1. aluminum nitride, W atom occupying an Al lattice site, charge +1, spin 1, about C3v symmetry, nucleus: W with 5 N at 1.97 to 2.72 Å, part of the defect and with the most spin: PBEsol on HSE06 geometries (remark: transition-metal guests' couplings missed their lab check; much of the isotropic part may be the PAW potential's error; the PAW potential made test molecules' isotropic parts too large; the orbital term is left out, and may be large; the isotropic part lacks core polarization) isotropic component of the ¹⁸³W hyperfine interaction -83.4 MHz
2. monoclinic IGZO (P2/m), W-vacancy pair (W_{In}–V_{Ga}), Ga and Zn ordered in rows, charge -1, spin 1/2, on the In site with 6 O at a mean 2.19 Å, about C1 symmetry, nucleus: W with 6 O at 1.80 to 2.10 Å, part of the defect and with the most spin: HSE06 (remark: transition-metal guests' couplings missed their lab check; sensitive to the k-mesh; much of the isotropic part may be the PAW potential's error; the PAW potential made test molecules' isotropic parts too large; the orbital term is left out, and may be large; the isotropic part lacks core polarization; in a test radical the isotropic part was over 25% off the all-electron value) isotropic component of the ¹⁸³W hyperfine interaction -114 MHz
3. HZO (Pc), N-W pair (N_{O}–W_{Hf}), polar orthorhombic phase, Hf and Zr in alternate (001) planes, charge 0, spin 1/2, on the O site with 2 Hf and 1 Zr at a mean 2.11 Å, about C1 symmetry, nucleus: W with 1 N at 1.77 Å and 5 O at 1.99 to 2.30 Å, part of the defect and with the most spin: HSE06 (remark: transition-metal guests' couplings missed their lab check; much of the isotropic part may be the PAW potential's error; the PAW potential made test molecules' isotropic parts too large; the orbital term is left out, and may be large; the isotropic part lacks core polarization; in a test radical the isotropic part was over 25% off the all-electron value) isotropic component of the ¹⁸³W hyperfine interaction -188 MHz